r2SCAN ΔSCF gives S on Si's site next to interstitial Ni in diamond cubic Si (Fd-3m) (charge 0, atom: S with 1 Ni at 2.17 Å and 3 Si at 2.22 to 2.37 Å, part of the defect) (remark: such values missed their lab check, which had only other elements; one k-point can split like atoms by about 0.3 eV) an initial-state contribution to the S 2p core-level shift relative to substitutional S on the Si site in charge state 0 of -0.34 eV.